Computed values

Q: What does ωB97X-D3(BJ) give for gaseous SiOI2⁺ (doublet, cation of: diiodooxosilicon)?
A: The Hirshfeld charge on the Si atom is 0.49 e, the Hirshfeld charge on the O atom is -0.10 e, the Hirshfeld charge on each I atom is 0.30 e, the Hirshfeld spin population on the Si atom is 0.02, the Hirshfeld spin population on the O atom is 0.84 and the Hirshfeld spin population on each I atom is 0.07.

Q: What does ωB97X-D3(BJ) give for gaseous CH2SiMe3⁺ (singlet, rearranged, cation of: trimethylsilylmethyl radical)?
A: The Hirshfeld charge on the Si atom is 0.61 e.

Task: estimate the ωB97X-D3(BJ) result for gaseous SiFCl3⁻ (doublet, anion of: trichlorofluorosilane).
Answer: Hirshfeld charge on the Si atom 0.19 e, Hirshfeld charge on the F atom -0.24 e, least positive Hirshfeld charge on one Cl atom -0.35 e, most positive Hirshfeld charge on one Cl atom -0.24 e, Hirshfeld spin population on the Si atom 0.54 and Hirshfeld spin population on the F atom 0.02

Task: estimate the ωB97X-D3(BJ) result for gaseous SiF4(py)⁻ (doublet, anion of: tetrafluoro(pyridine)silicon).
Answer: Hirshfeld charge on the Si atom 0.49 e, Hirshfeld charge on each F atom -0.27 e, Hirshfeld charge on the pyridine ligand -0.42 e, Hirshfeld spin population on the Si atom 0.03, Hirshfeld spin population on each F atom 0.00 and Hirshfeld spin population on the pyridine ligand 0.96